RPBE//rev-vdW-DF2 run on O atom adsorbed on Ru(0001) at an O precoverage of 5.9 nm⁻², periodic surface cell of 1.02 square nanometres (remark: the same calculation in rev-vdW-DF2 missed its lab check on clean surfaces) finished: formation energy (against H2O(g) and H2(g)) = 0.50 eV, change in adsorption energy from the clean surface (positive if weaker) = 0.68 eV